* Cl-adsorbed AlN(10-10) (θ = 13.0 Cl/nm², initially adsorbate-free surface), 0.93 nm² slab cell: RPBE//r2SCAN+rVV10 (remark: a rebuilt layer, which a real surface needn't reach) modification-induced vacuum level shift, measured against the potential deep inside the slab 2.39 eV
* reconstructed clean β-Si3N4(0001) surface after replacement of 4.0 N atoms per nm² with 3 F each, 1.50 nm² slab cell: HSE06//r2SCAN+rVV10 (remark: a rebuilt layer, which a real surface needn't reach) modification-induced vacuum level shift, measured against the potential deep inside the slab 1.22 eV
* rearranged amorphous SiO2 with free OH groups after adsorption of 0.7 HCl/nm², 1.45 nm² slab cell: rev-vdW-DF2//r2SCAN+rVV10 (remark: a rebuilt layer, which a real surface needn't reach; one patch of a glass that a learned potential made) modification-induced vacuum level shift, measured against the potential deep inside the slab 0.24 eV
* HBr-treated amorphous InGaZnO4 (bare before treatment, 12.0 HBr/nm² adsorbed), 1.16 nm² slab cell: rev-vdW-DF2//r2SCAN+rVV10 (remark: a rebuilt layer, which a real surface needn't reach; one patch of a glass that a learned potential made) modification-induced vacuum level shift, measured against the potential deep inside the slab 1.10 eV